rutile germanium dioxide in #136, V_Ge–As_Ge complex, charge -2, spin 1/2, about C1 symmetry, nucleus: O with 2 Ge at 1.77 Å, 2.79 Å from the atom with the most spin; HSE06; ¹⁷O isotropic hyperfine coupling constant -7.49 MHz; axial component of the ¹⁷O hyperfine tensor, (A∥ − A_iso)/2 -3.30 MHz; N↑ − N↓ in the atom's Voronoi cell 0.018 electrons; Ns↑ − Ns↓ in the atom's PAW sphere 0.001 electrons; site-projected net spin of p character (PAW sphere) 0.015 electrons
HZO in #7, Y_Zr–C_O complex, polar orthorhombic phase, Hf and Zr in alternate (001) planes, charge 0, spin 1/2, on the O site with 2 Hf and 1 Zr at a mean 2.11 Å, about C1 symmetry, nucleus: O with 1 C at 1.42 Å, 2 Hf at 2.10 to 2.88 Å and 1 Zr at 2.19 Å, 1.42 Å from the atom with the most spin; DD-PBE0 on HSE06 geometries (remark: this charge is never the stable one); ¹⁷O isotropic hyperfine coupling constant -13.6 MHz; axial component of the ¹⁷O hyperfine tensor, (A∥ − A_iso)/2 -23.1 MHz; ¹⁷O quadrupole coupling constant -6.81 MHz; N↑ − N↓ in the atom's Voronoi cell 0.134 electrons
monoclinic HfO2 in P21/c, Ba on Hf's site next to a vacancy of O, charge -1, spin 1/2, on the O site with 3 Hf at a mean 2.08 Å, about C1 symmetry, nucleus: O with 3 Hf at 2.06 to 2.17 Å, 3.71 Å from the atom with the most spin; PBEsol on HSE06 geometries; ¹⁷O isotropic hyperfine coupling constant -6.77 MHz; axial component of the ¹⁷O hyperfine tensor, (A∥ − A_iso)/2 -1.01 MHz; ¹⁷O quadrupole coupling constant 1.50 MHz; N↑ − N↓ in the atom's Voronoi cell 0.033 electrons
hafnium silicate in #141, V_O–Ti_Hf complex, charge -1, spin 1/2, about Cs symmetry, nucleus: O with 1 Si at 1.64 Å, 1 Hf at 2.09 Å and 1 Ti at 2.21 Å, 2.21 Å from the atom with the most spin; HSE06; ¹⁷O isotropic hyperfine coupling constant 2.77 MHz; axial component of the ¹⁷O hyperfine tensor, (A∥ − A_iso)/2 -0.73 MHz; N↑ − N↓ in the atom's Voronoi cell 0.002 electrons; site-projected net spin of p character (PAW sphere) -0.005 electrons
α-alumina, Si_Al–Mg_Al complex, charge -1, spin 1/2, about C1 symmetry, nucleus: O with 3 Al at 1.80 to 1.92 Å, 2.34 Å from the atom with the most spin; HSE06 (remark: this charge is never the stable one); ¹⁷O isotropic hyperfine coupling constant -102 MHz; axial component of the ¹⁷O hyperfine tensor, (A∥ − A_iso)/2 -12.1 MHz; ¹⁷O quadrupole coupling constant 2.43 MHz; nuclear quadrupole coupling asymmetry η 0.72; N↑ − N↓ in the atom's Voronoi cell 0.089 electrons; Ns↑ − Ns↓ in the atom's PAW sphere 0.011 electrons
zircon-type ZrSiO4, La_Zr–La_Zr complex, charge -1, spin 1/2, about Cs symmetry, nucleus: O with 1 Si at 1.60 Å, 1 Zr at 2.14 Å and 1 La at 2.53 Å, 2.44 Å from the atom with the most spin; DD-PBE0 on HSE06 geometries; ¹⁷O isotropic hyperfine coupling constant -13.2 MHz; axial component of the ¹⁷O hyperfine tensor, (A∥ − A_iso)/2 -32.3 MHz; ¹⁷O quadrupole coupling constant 4.05 MHz; N↑ − N↓ in the atom's Voronoi cell 0.189 electrons
InGaZnO4 in P2/m, Hf on In's site next to Li on Zn's site, Ga and Zn ordered in rows, charge +1, spin 1/2, on the In site with 6 O at a mean 2.19 Å, about C1 symmetry, nucleus: O with 2 Ga at 1.97 Å and 1 Li at 2.14 Å, with the most spin; r2SCAN on HSE06 geometries (remark: in a test radical the isotropic part was over 25% off the all-electron value); ¹⁷O isotropic hyperfine coupling constant -80.0 MHz; axial component of the ¹⁷O hyperfine tensor, (A∥ − A_iso)/2 -97.1 MHz
rutile titanium dioxide in #136, Zn_Ti, charge -1, spin 1/2, about Cs symmetry, nucleus: O with 3 Ti at 1.93 to 1.98 Å, 2.68 Å from the atom with the most spin, mean of 2 alike; PBEsol on HSE06 geometries (remark: this charge is never the stable one); ¹⁷O isotropic hyperfine coupling constant -2.81 MHz; axial component of the ¹⁷O hyperfine tensor, (A∥ − A_iso)/2 -6.62 MHz; ¹⁷O quadrupole coupling constant 1.04 MHz; N↑ − N↓ in the atom's Voronoi cell 0.041 electrons
monoclinic zirconia in #14, Ru_Zr, charge -3, spin 1/2, about C1 symmetry, nucleus: O with 2 Zr at 1.92 to 2.00 Å, 2.89 Å from the atom with the most spin; HSE06 (remark: this charge is never the stable one); ¹⁷O isotropic hyperfine coupling constant -1.98 MHz; axial component of the ¹⁷O hyperfine tensor, (A∥ − A_iso)/2 -0.63 MHz; N↑ − N↓ in the atom's Voronoi cell 0.004 electrons; site-projected net spin of p character (PAW sphere) 0.001 electrons
MgO in Fm-3m, Hf on Mg's site, charge 0, spin 1, about C2h symmetry, nucleus: O with 6 Mg at 2.07 to 2.11 Å, 4.74 Å from the atom with the most spin, mean of 4 alike; HSE06; ¹⁷O isotropic hyperfine coupling constant -4.21 MHz; axial component of the ¹⁷O hyperfine tensor, (A∥ − A_iso)/2 -0.14 MHz; ¹⁷O quadrupole coupling constant 0.39 MHz; nuclear quadrupole coupling asymmetry η 0.04; N↑ − N↓ in the atom's Voronoi cell 0.003 electrons; Ns↑ − Ns↓ in the atom's PAW sphere 0.001 electrons
beta-Ga2O3 in C2/m, Cl on O's site next to Mg on Ga's site, charge +1, spin 1/2, on the O site with 3 Ga at a mean 1.91 Å and the Ga site with 6 O at a mean 2.00 Å, about C1 symmetry, nucleus: O with 3 Ga at 1.84 to 1.95 Å, 3.08 Å from the atom with the most spin; DD-PBE0 on HSE06 geometries; ¹⁷O isotropic hyperfine coupling constant -3.23 MHz; axial component of the ¹⁷O hyperfine tensor, (A∥ − A_iso)/2 -3.31 MHz; ¹⁷O quadrupole coupling constant 4.70 MHz; N↑ − N↓ in the atom's Voronoi cell 0.017 electrons
alpha-quartz SiO2 in P3221, interstitial K, charge 0, spin 1/2, about C1 symmetry, nucleus: O with 2 Si at 1.60 to 1.62 Å, 3.32 Å from the atom with the most spin; HSE06 (remark: this charge is never the stable one); ¹⁷O isotropic hyperfine coupling constant -7.46 MHz; axial component of the ¹⁷O hyperfine tensor, (A∥ − A_iso)/2 -0.78 MHz; ¹⁷O quadrupole coupling constant -5.43 MHz; nuclear quadrupole coupling asymmetry η 0.16; N↑ − N↓ in the atom's Voronoi cell 0.013 electrons; Ns↑ − Ns↓ in the atom's PAW sphere 0.001 electrons